Simulation summary

formula & space group & system & theory & electron affinity [eV] \\
\hline
Hf2S3Te & - & 2D sheet & DFT-r2SCAN & 4.92 \\
SZO (SrZrO3) & C2/c & (010)-oriented surface, film 10.0 angstroms in thickness & optB88-vdW & 1.33 \\